Calculated properties

Q: What does r2SCAN+U give for Ti2RuO6 in P-421m?
A: The ρ is 5.14 g cm⁻³ and the E_compound − E_competing phases is 29 meV/atom.

Task: estimate the r2SCAN result for Zr2Mn5Sn3 in Cm.
Answer: volume per atom 19 Å3/atom